DFT results

Compound; Space group; Case; Method; Result; experimental value
tetragonal Ag2CdO4 (silver cadmium oxide); I4_1/amd, #141; (001)-oriented surface; r²SCAN+U; valence band maximum below the vacuum level 6.72 eV; -
(10-10) rhombohedral intermetallic CaY3In4 surface; R-3m, #166; -; r²SCAN+rVV10; work function Φ 3.34 eV; -
Sr3Ga3N5; P-1; -; r²SCAN; "rigidity modulus 49 GPa; modulus of elasticity 127 GPa"; -
monoclinic C6H5ON2Cl; P2_1/c, #14; -; the Bethe-Salpeter equation (on r²SCAN's bands, from G0W0's gap); calculated energy of the lowest optically active exciton (with Eg from G0W0) 4.93 eV; -
Zn2SiO4 phase II; -; -; r²SCANh; calculated band gap 4.40 eV; Zn2SiO4 (willemite, R-3): band gap = 5.4 eV
Pt3Bi2Se2; I213; -; r²SCAN; E_f -0.34 eV per atom; -
(110) tetragonal BaH2O surface; P4/nmm, #129; -; r²SCAN; surface energy σ 0.44 J m-2; -
hexagonal LuTa7O19 (lutetium tantalum oxide); P-6c2, #188; -; r²SCANh; atomic volume 12.2 Å³ per atom; -